A Cr dopant on a Mo site (Cr_Mo) in MoN [Pnma, orthorhombic] (element-rich limits at μ_i = μ_i(pure element) or where a vacancy formation energy reaches zero, other compounds neglected) was studied in RPBE on r2SCAN geometries (remark: not checked against measurements; the perfect host can distort, which makes this less sure), where its solution energy (Mo-rich, Cr from bulk Cr) equals 0.08 eV and its solution energy (N-rich, Cr from bulk Cr) equals -0.36 eV. One Ne atom in MgSiO3 glass (site of lowest insertion energy in one supercell, nearest atom of the unperturbed glass 2.51 Å from its center, tightest contact Ne–O 2.68 Å) was studied in r2SCAN+rVV10 (remark: not checked against measurements; a learned potential made the glass), where its solution energy (from the free gas, negative if bound) equals -0.04 eV and its zero-point correction to the solution energy equals 0.02 eV.